Computed values

Within DFT (PBEsol), Au2InGaO4 [C2/m, no. 12] (-3% strain applied along the [001] axis) is found to have a cell volume per atom of 13.1 Å³/atom.

MoGe2 [Pnma, no. 62] was studied in r²SCAN+rVV10, where its D(E) averaged from about 0.4 eV below to about 0.4 eV above EF equals 0.122 states/eV per atom.

Na4IrO4 [I4/m, no. 87] (-3.6% strain applied along the [110] axis) was studied in DFT (LDA), where its magnetic moment equals 0.33 μ_B/atom.

Hf2MnCo [I4mm, no. 107] was studied in DFT (PBEsol) (remark: doubtful: the average over energy may be far from the value at the Fermi level itself, and can even change the other way), where its D(E) averaged from about 0.4 eV below to about 0.4 eV above EF equals 0.725 states/eV per atom.